| crystal | space group | case | theory | remark | result | experiment |
|---|---|---|---|---|---|---|
| (112̄0) Nb₂CN surface | No. 166 | 6.3 Å film | DFT-PBEsol | - | work function 3.87 eV | - |
| Ni | - | Ag on a lattice site (Ag(Ni)), 1 in 27 | PET-OMat-S (machine-learned potential) | - | substitution energy 1.17 eV | - |
| (112̄0) InAlN₂ surface | No. 156 | 8.3 Å film | PBE+D4 | - | ionization energy 5.31 eV | - |
| Al4GeO8 | C2/m | (001) surface, 15.2 Å film | DFT-PBE | - | electron affinity 4.67 eV | - |
| Ba₂Ag₂PBi | No. 187 | - | PET-MAD-S 1.6 (machine-learned potential) | - | energy of formation -0.81 eV/atom | - |
| (100) Zn₂NCl surface | No. 33 | 9.1 Å film | DFT-PBE | - | electron affinity 3.84 eV | - |
| (101̄0) ε-TaN surface | No. 189 | 7.5 Å film | DFT-PBE | doubtful: it includes the strain energy of another functional's geometry | surface energy 2.88 J/m2 | - |
| MgZnSi₂N₄ | No. 7 | - | DFT (r2SCAN) | doubtful: it includes the strain energy of another functional's geometry | energy of mixing from MgSiN2 and ZnSiN2 in the Pna21 structure -3.175 meV/atom | - |
| rhodochrosite (MnCO₃) | No. 167 | - | hybrid DFT (HSE06) | - | calculated widest gap near the Fermi level 5.440 eV; calculated gap between filled and empty levels 5.440 eV; largest spin moment on one atom 4.609 μB | ordered moment = 5 μB (calcite, for Mn) |
| NbWSe₄ | No. 187 | substitutional vanadium impurity at the W site, 1 in 4 | r2SCAN+rVV10 | doubtful: the cells may differ in a second way, such as a distortion that only some of them made, so their differences needn't come from the stated change | density of states within about 0.4 eV of the Fermi level 0.476 states/eV per atom | - |
| TaNbC₂ | No. 166 | - | DFT (LDA) | - | lattice constant a 3.130 Å; lattice constant c 15.35 Å | - |
| (112̄0) Mg₃ZnO₄ surface | No. 166 | 4.5 Å film | DFT-PBEsol | - | ionization energy 4.34 eV | - |